Simulation summary

Q: What does r2SCAN+rVV10 give for monolayer α-In2Se3 (subjected to +4% biaxial strain, after structural optimization of a polar input geometry, tetracoordinate metal beneath hexacoordinate metal) (remark: not checked against measurements)?
A: The shortest In–Se bond length for 4-coordinate In is 2.52 Å, the largest In-Se separation within the 4-atom coordination shell of In is 2.68 Å, the shortest In–Se bond length for 6-coordinate In is 2.72 Å and the largest In-Se separation within the 6-atom coordination shell of In is 2.92 Å.